Calculated properties

VMo2CrN4 (No. 187) (strained +3.6% in shear between [11-20] and [0001]) was studied in PBEsol, where its average nearest-neighbour interatomic distance equals 2.028 Å, its minimum distance from Cr to its nearest neighbors equals 1.976 Å and its largest Cr–ligand distance in the first coordination shell equals 2.060 Å.
Within PBE, Cu2GaN2I (No. 119) (at the lattice parameters of Cu2AlN2I) is found to have an average nearest-neighbour interatomic distance of 2.166 Å and a mean distance between the gallium site and the 4 closest atoms of 2.043 Å.
murashkoite (FeP) (strained +2.25% in shear between [010] and [001]) was studied in PBEsol, where its average nearest-neighbour interatomic distance equals 2.215 Å, its minimum distance from Fe to its nearest neighbors equals 2.215 Å and its largest Fe–ligand distance in the first coordination shell equals 2.323 Å.
Within r2SCAN, Ca3LaGe8 (P-4m2) (+1% biaxial strain in the (100) plane, other dimensions held) is found to have an average nearest-neighbour interatomic distance of 2.690 Å, a minimum distance from Ca to its nearest neighbors of 3.184 Å and a largest Ca–ligand distance in the first coordination shell of 3.450 Å.
Within PBE, ZrGe3O8 (No. 21) (at the lattice parameters of ZrTi3O8) is found to have an average nearest-neighbour interatomic distance of 1.959 Å and a mean distance between the germanium site and the 6 closest atoms of 1.968 Å.
wurtzite MgO (P63mc) (+2% biaxial strain in the (10-10) plane, other dimensions held) was studied in PBE, where its average nearest-neighbour interatomic distance equals 2.013 Å, its minimum distance from O to its nearest neighbors equals 2.013 Å and its largest O–ligand distance in the first coordination shell equals 2.028 Å.
A two-dimensional structure of MoReS4 was studied in PBE, where its average nearest-neighbour interatomic distance equals 2.397 Å, its separation of the outermost nuclei along the surface normal equals 3.265 Å, its lattice parameter a equals 3.145 Å, its b lattice parameter equals 5.565 Å and its mean distance between the molybdenum site and the 6 closest atoms equals 2.426 Å.
Within PBE, ScCu2GaO4 (No. 164) (+3% (0001) biaxial strain, out-of-plane dimension fixed) is found to have an average nearest-neighbour interatomic distance of 1.928 Å, a minimum distance from Ga to its nearest neighbors of 2.101 Å and a largest Ga–ligand distance in the first coordination shell of 2.101 Å.
Within PBEsol, Al3AsSb2 (P3m1) (+4.5% shear strain between [0001] and [1-100]) is found to have an average nearest-neighbour interatomic distance of 2.556 Å, a minimum distance from As to its nearest neighbors of 2.469 Å and a largest As–ligand distance in the first coordination shell of 2.563 Å.
Within PBEsol, Cu2O (No. 224) (+2.4% (110) biaxial strain, out-of-plane dimension fixed) is found to have an average nearest-neighbour interatomic distance of 1.862 Å, a minimum distance from O to its nearest neighbors of 1.860 Å and a largest O–ligand distance in the first coordination shell of 1.864 Å.
TaNb2C3 (Cmmm) (on the lattice of TaNb2N3) was studied in PBEsol, where its average nearest-neighbour interatomic distance equals 2.182 Å and its mean distance between the carbon site and the 6 closest atoms equals 2.189 Å.
Within PBE, Zr11VO24 (Pmm2) (+3% biaxial strain in the (001) plane, other dimensions held) is found to have an average nearest-neighbour interatomic distance of 2.061 Å, a minimum distance from O to its nearest neighbors of 1.850 Å and a largest O–ligand distance in the first coordination shell of 2.750 Å.
Within PBEsol, NaSbTe2 (R-3m) (on the lattice of AgSbTe2) is found to have an average nearest-neighbour interatomic distance of 2.996 Å and a mean distance between the sodium site and the 6 closest atoms of 3.003 Å.
A two-dimensional structure of InTe was studied in PBEsol, where its average nearest-neighbour interatomic distance equals 2.795 Å, its separation of the outermost nuclei along the surface normal equals 5.544 Å, its lattice parameter a equals 4.268 Å and its mean distance between the tellurium site and the 3 closest atoms equals 2.830 Å.
Within PBEsol, Co2PdPt (P21/m) (on the lattice of Co2PdNi) is found to have an average nearest-neighbour interatomic distance of 2.451 Å and a mean distance between the platinum site and the 12 closest atoms of 2.566 Å.
A two-dimensional structure of AlGa2Sb3Te9 was studied in PBEsol, where its average nearest-neighbour interatomic distance equals 2.842 Å, its separation of the outermost nuclei along the surface normal equals 6.967 Å, its lattice parameter a equals 7.082 Å and its mean distance between the aluminum site and the 6 closest atoms equals 2.814 Å.